Computed values

| compound | symmetry | case | theory | remark | result |
|---|---|---|---|---|---|
| V2CoNiSi2 | R-3m | - | SOGGA11 | - | DOS within ~0.4 eV of E_F 0.942 states/eV per atom; spin polarization P close to the Fermi level 12.16 %; largest local magnetic moment (spin contribution) 0.514 μB |
| Cd7Se5Te2 | I-4m2 | neutral vacant Se site (VSe) (site 2 of 3), 28-atom simulation cell | vdW-DF-cx | doubtful: the cell's symmetry or starting geometry may have kept it from a lower structure | calculated largest E_g near the Fermi energy 0.630 eV; calculated HOMO-LUMO gap 0.630 eV |
| (10-10)-oriented Rh2Au3Zn4 surface | P-3m1 | film thickness 7.4 Å | vdW-DF3-opt1 | doubtful | DOS within ~0.2 eV of E_F 0.421 states/eV per atom |
| Ag2HgSnSe4 | Pmn21 | Sb-for-Ag substitution (SbAg), sublattice concentration 1/8 | LDA | doubtful: it includes the strain energy of another functional's geometry | substitution energy E_sub 1.01 eV |
| Cs2ThBr6 | Fm-3m | - | r2SCAN | - | E_f -2.23 eV/atom |
| Nb4VSn2 | R-3m | - | SevenNet-0 (machine-learned potential) | - | bulk modulus B_0 139 GPa |
| ZrNbPd12Sb2 | I4/mmm | - | r²SCAN+SOC | - | DOS within ~0.4 eV of E_F 0.462 states/eV per atom |
| (100)-oriented paramontroseite vanadium dioxide surface | Pnma | film thickness 18.5 Å | r²SCAN+rVV10 | doubtful: it includes the strain energy of another functional's geometry | surface energy σ 0.72 J m⁻² |
| Pt2AgB | P21/m | - | HSE06 | - | DOS within ~0.2 eV of E_F 0.182 states/eV per atom |
| Ni10Al2SeS3 | Amm2 | - | LDA | - | DOS within ~0.4 eV of E_F 0.565 states/eV per atom |
| Hf12Al3Sn | P4/mmm | - | TM | - | DOS within ~0.4 eV of E_F 0.868 states/eV per atom |
| Ga3AsSb2 | Pmm2 | neutral vacant Ga site (VGa) (site 3 of 4), 24-atom simulation cell | r2SCAN | - | average outward displacement of the defect's nearest neighbors -0.194 Å; max. displacement of host atoms 0.241 Å |
| MgZnSe2 | Cmmm | - | PET-OMAD-S (machine-learned potential) | - | E_f -0.89 eV/atom |
| SrCa2Au3 | P4/mmm | (101) surface, 3.4 Å film | WC | - | DOS within ~0.2 eV of E_F 0.656 states/eV per atom |
| (101)-oriented scheelite-type zirconium germanate surface | - | film thickness 4.4 Å | LDA | doubtful: it includes the strain energy of another functional's geometry | surface energy σ 1.58 J m⁻² |
| VPt5Ni6 | Immm | - | r2SCAN | without LO-TO splitting | highest-frequency Γ mode without LO–TO splitting 253 cm-1 |